Calculated properties

1. adsorbate-free Ir(111), N atom (bonded to H and 2 C, and to Ir of the surface) of intact adsorbed pyrrole, adsorbed at an areal density of 0.98/nm²: PBEsol ΔSCF on r2SCAN+rVV10 geometries (remark: not checked against measurements) core-level N 1s binding-energy shift (relative to N bonded to H and 2 C in gaseous pyrrole, after adding the adsorbate-free surface's work function) -0.22 eV